Computed values

| Crystal | Symmetry | Case | measured | Method | Remark | Result |
|---|---|---|---|---|---|---|
| C54 TiSi2 | Fddd | +1.6% biaxial strain parallel to (100), zero out-of-plane strain | unstrained TiSi2 (face-centred orthorhombic, Fddd): band gap = 0 eV (a metal, no gap) | HSEsol | - | calculated VBM–CBM gap 0.0 eV |
| AgSc3As2Se2 | P-4m2 | - | - | HSE06 | - | calculated direct band gap 2.295 eV; harmonic mean of the directional hole effective masses 1.022 m0 |
| Ag2MnPbTe4 | I-42m | at the lattice parameters of Ag2HgPbTe4 | - | SevenNet-l3i5 (machine-learned potential) | without LO-TO splitting | maximum zone-center phonon frequency (no LO-TO splitting) 197 cm⁻¹ |
| BaAgBiS3 | P2_1/m | - | - | r²SCAN | - | wavenumber of the lowest-lying optical phonon at the Brillouin zone centre (negative if imaginary) 34.60 cm⁻¹; orientation-averaged phonon thermal conductivity at 300 K 0.835 W m-1 K-1; mean phonon thermal conductivity κ_ph at 300 K, excluding phonon-isotope scattering 0.835 W m-1 K-1 |